crystal	space group	case	theory	remark	result
Th2Al3Si	#25	-	DFT (r2SCAN)	-	shear modulus G 58 GPa; Young's modulus (Y) 146 GPa
ScHf4N4	#87	-	DFT (r2SCAN)	metallic, and in good metals electrons carry most of the heat	Debye average elastic wave velocity (v_m) 3.83 km s⁻¹; maximum speed of sound in any direction 6.45 km s⁻¹; minimum sound velocity over all directions 3.27 km s⁻¹; polycrystalline acoustic impedance 69.0 MRayl; minimum lattice thermal conductivity at 300 K (Cahill model) 1.11 W/(m·K)
Pr2PtO4	#139	-	DFT (r2SCAN)	-	calculated density 8.77 g cm⁻³; energy above the convex hull of competing phases 66 meV atom⁻¹
Na4AlZrSi2O8(PO4)	Cc	-	DFT (r2SCAN)	-	total magnetic moment per atom 0.00 μB per atom
La4ZnTe3	#65	-	r2SCAN+rVV10	-	heat of formation -1.43 eV atom⁻¹
La2Ni2In	#55	-	DFT (r2SCAN)	-	calculated density 7.40 g cm⁻³; energy above the convex hull of competing phases -8 meV atom⁻¹; E_coh per atom 4.36 eV atom⁻¹; electronic density of states at the Fermi level N(E_F) 0.61 per eV per atom
Sb4Te5S	Cm	-	r2SCAN+rVV10	-	V/N 31.6 Å3/atom
LaIn3S6	#11	(10-1) facet	DFT (r2SCAN)	-	ionisation energy 6.23 eV
Ti6Si2B	P-62m	(11-20) surface	DFT (r2SCAN)	-	E_surf 2.40 J m⁻²
Sr2Ga2O5	#46	-	r2SCAN+rVV10	or more	effective hole mass m_h* along the direction of largest mass 50 m₀
LuInO3	#185	gap: HSE06	the Bethe-Salpeter equation (on r2SCAN's bands)	-	lowest singlet exciton binding energy from the Bethe–Salpeter equation 0.260 eV; first bright exciton energy above S_1 58 meV; energy difference ΔE between the first non-dark singlet state and the lowest singlet state 58 meV; total oscillator strength f_tot of the first bright exciton 0.48 per nm³; f_osc (first bright exciton, optimal polarization) 0.7 per nm³; energy of the lowest singlet exciton relative to the lowest triplet 11.4 meV
BiSb3Te6	R3m	-	r2SCAN+D4	-	heat of formation -0.16 eV atom⁻¹
Ba3CaPb2O8	Pm	(010) surface	DFT (r2SCAN)	-	E_surf 0.73 J m⁻²
Li2PbO3	#15	-	DFT (r2SCAN)	-	total magnetic moment per atom 0.00 μB per atom
Be8Cd8Sn16AsP31	P1	-	r2SCANh	-	heat of formation -0.22 eV atom⁻¹
Pr5Ge2Te2	#64	-	r2SCAN+rVV10	-	equilibrium crystal shape (ECS) elongation 1.03; flatness of the equilibrium crystal habit 1.491; surface area fraction of the dominant form on the equilibrium crystal shape 36 %; average surface energy γ_avg of the Wulff particle 0.87 J m⁻²; formation energy of a 5 nm nanoparticle -1.053 eV atom⁻¹; Wadell sphericity of the Wulff polyhedron 0.90